Simulation summary

formula  system  theory  remark  result
reaction RhS<sub>2</sub>⁺(g, rearranged) → RhS⁺(g) + S(g)  -  ωB97M-V//ωB97X-D3(BJ)  not checked against measurements; unsure, as CCSD(T) disagrees; a ground state's spin is unsure  dissociation energy at 0 K 4.46 eV
the aqueous cleavage of the Si-Si bond of Si(OH)-Si under the dimer of a nine-atom cage cut from Si(100) and capped with H (a cluster model of silicon) by HF  3 further explicit waters, etchant at 1 mol/L, associative path  ωB97M-V/SMD//B3LYP-D4  this method missed its lab check; in ωB97M-V/SMD it lies below a neighboring minimum, so is no barrier from that side  Gibbs energy of the first transition state relative to the separated reactants (Si-F forms and 2 H transfers, 25 °C) 53.2 kJ/mol
the gas-phase dissociation SiH2BrI → SiH2Br + I  -  PBE0-D3(BJ)//ωB97X-D3(BJ)  not checked against measurements  bond dissociation energy at 0 K 3.10 eV
bare Co(0001)  HfCl4 adsorbed on a full inhibitor layer of 3-hexyne (bound by hexyne → C6H9* + ½ H2; 3.4 per nm²), less one molecule per cell,, 1.47 nm² cell, gas at 10 Pa  transition-state theory on rev-vdW-DF2//r2SCAN+rVV10  not checked against measurements; with estimated vibrations  log10 of the equilibrium fractional coverage by the intact molecule, ignoring reactions (250 °C) -8.1
homogeneous gas-phase Ta((CH<sub>3</sub>)<sub>3</sub>CN)(N(CH<sub>3</sub>)<sub>2</sub>)3 + NH<sub>3</sub> reaction producing Ta((CH<sub>3</sub>)<sub>3</sub>CNH)(N(CH<sub>3</sub>)<sub>2</sub>)3(NH<sub>2</sub>)  -  ωB97M-V//ωB97X-D3(BJ)  not checked against measurements  reaction enthalpy at 298 K -48.1 kJ/mol; Gibbs energy of reaction at 100 °C and 1 bar 10.8 kJ/mol; Gibbs energy of reaction at 200 °C and 1 bar 25.9 kJ/mol; Gibbs energy of reaction at 300 °C and 1 bar 40.7 kJ/mol; Gibbs energy of reaction at 400 °C and 1 bar 55.2 kJ/mol
Si(100)-(2×1):H with one H on each dimer atom  etch step (*Ge)2(*SiH)SiH + H2O2(g) → (*Ge)(*SiH)SiH(OH) + *Ge(OH) (H2O2 breaking the Si-Ge back bond; Ge in place of two of the site's Si neighbours), 1.18 nm² supercell  r2SCAN+rVV10  a structure isn't fully relaxed  zero-point correction to the activation barrier (from the adsorbed state) -0.09 eV; zero-point correction to the transition-state energy (relative to the separated reactants) -0.05 eV
oxygen vacancy near the a-ZrO<sub>2</sub>/a-SiO<sub>2</sub> interface  z = 3.1 Å into a-SiO<sub>2</sub> (z = 0 at interface 1), bonding neighbors: 2 Si  HSE  one site in one model; a metastable level; this method missed its lab check  transition level above valence band of amorphous SiO2 (+1/0) 3.15 eV; transition level below conduction band of amorphous SiO2 (+1/0) 4.33 eV
interstitial O in amorphous In-Ga-Zn oxide (In:Ga:Zn = 1:4:1)  at a site where it rests at charge 0 as a peroxide ion, with O bonded to Ga at 1.84 Å, Zn at 2.04 Å, and O bonded to In at 2.22 Å, Ga at 2.28 Å  DD-PBE0  a learned potential made the glass; not checked against measurements, and a related check on crystals missed; a single hole may be bound too weakly; one site in one model; includes a lasting rearrangement of the glass; a lower form of another sort isn't counted  transition level below conduction band (0/-1) 1.42 eV; transition level below conduction band (-1/-2) 2.67 eV; transition level above valence band (0/-1) 2.48 eV; transition level above valence band (-1/-2) 1.24 eV